First-principles data

When an O atom (bonded to 1 Ga and 2 Zn; 3.47 Å from the defect) at an O vacancy holding two H (charge +2; as one H on metal and a hydroxyl; the missing O was bonded to 1 Ga and 3 Zn; nearest metals Zn at 1.8 Å, Zn at 1.9 Å, Zn at 2.7 Å, Ga at 3.1 Å and In at 3.4 Å) in amorphous InGaZnO4 is calculated with r2SCAN meta-GGA (remark: not checked against measurements; a learned potential made the glass; without the cell's charged background, about 0.2 eV higher per unit of positive charge; with the core hole its sign may differ), the ΔE_B(O 1s, initial state) with respect to the pristine-film O average is -0.34 eV and the O 1s BE shift (initial state only, same atom, defective minus pristine) is 0.20 eV.